compound	symmetry	system	experimental value	functional	remark	result
MnCd2S3	P63mc	-	-	GGA-PBEsol	not the ground state	elastic stiffness constant C33 95.68 GPa; elastic stiffness constant C44 14.22 GPa; largest local magnetic moment (spin contribution) 4.244 μ_B; Poisson's ratio (Voigt–Reuss–Hill average) 0.379; polycrystalline longitudinal sound velocity 4.371 km s⁻¹; polycrystalline transverse sound velocity 1.932 km s⁻¹
Ag3YP	P4mm	constrained to the YPt3P lattice	-	rSCAN	-	near-Fermi-level density of states (DOS, window half-width ≈ 0.2 eV) 0.339 states/eV per atom
GaCuPtIr	F-43m	-	-	PET-OMAD-S (machine-learned potential)	without LO-TO splitting	top zone-centre optical mode 206 cm⁻¹
LuLiRb2F6	Fm-3m	constrained to the Rb2LiScF6 lattice	-	HSE	-	nearest-neighbor distance averaged over all atoms 2.252 Å; average nearest-neighbor distance at the 6-coordinate Lu site 2.129 Å
ordered Na0.8Cs0.2I	Immm	-	-	GGA-PBEsol	-	m_h* (harmonic average over directions) 1.020 m_0
Al2GaIn2As5	I-4m2	constrained to the In2GaAl2P5 lattice	-	HSE	-	computed minimum direct band gap 1.876 eV
ZnPdRuY2	Imm2	constrained to the Y2RuNiZn lattice	-	r2SCAN+rVV10	-	near-Fermi-level density of states (DOS, window half-width ≈ 0.2 eV) 0.527 states/eV per atom
MoNi2Al	P63/mmc	-	-	WC	-	near-Fermi-level density of states (DOS, window half-width ≈ 0.2 eV) 0.926 states/eV per atom
chalcopyrite MgSiN2	-	ε_biax = +1% in the (001) plane	-	GGA-PBEsol	-	volume 10.7 Å3/atom
Cd3Se2Te	P3m1	-	-	sX-LDA	-	volume 29.8 Å3/atom
CsCl-type PdIn	-	-	a = 3.22 Å (CsCl type)	r²SCAN	-	cell parameter a 3.272 Å; density ρ 10.49 g cm⁻³; nearest-neighbor distance averaged over all atoms 2.834 Å; average bond length from In to its 8 closest atoms 2.834 Å
Na2CsSb	Fm-3m	-	-	AM05	-	volume 32.5 Å3/atom